rev-vdW-DF2 gives CH3I* → CH3* + I* on Si-terminated ZrSi2(021) (c < a < b) a d_TS(C-I), breaking bond of 2.78 Å, a ν_imag of the transition state (magnitude, slab frozen) of 274 cm^-1, a transition-state net Bader charge of the adsorbate of -0.44 e and a zero-point energy correction to the forward activation energy of -0.08 eV.